Computed values

- LaPtInSi2 (lanthanum platinum indium silicide) (No. 25): r2SCAN meta-GGA average DOS within approximately ±0.4 eV of the Fermi level 0.310 states/eV per atom
- zincblende Sn0.5Ge0.5, neutral point defect F_{i}, 32-atom supercell, Sn-rich conditions: DFT (PBE) E_form -1.97 eV
- thallium tetrafluoroaluminate (No. 123): HSE06 hybrid DFT computed electronic band gap 5.43 eV
- (11-20)-oriented CaZrNP surface (No. 160), film 7.1 angstroms in thickness: DFT (PBE) electron affinity χ 2.97 eV